Sn2AlNb5 (I4/mcm, tetragonal); DFT (r2SCAN); DOS(E_F) (with SOC) 0.56 per eV per atom
Cu2Sb-type dimanganese antimonide; DFT (r2SCAN); DOS(E_F) (with SOC) 0.54 per eV per atom